Calculated properties

r2SCAN+rVV10 with HSE06 band edges predicts that C2/c BiVO4(010) on Fm-3m Rb2PtCl6(100) (remark: this method missed its lab check) has a conduction band discontinuity ΔE_c (positive if higher in BiVO4) of -0.77 eV.
r2SCAN+rVV10 with HSE06 band edges gives Fm-3m PbS(100) on I-42m Cu2CdGeSe4(001) a conduction band discontinuity ΔE_c (positive if higher in PbS) of -0.36 eV.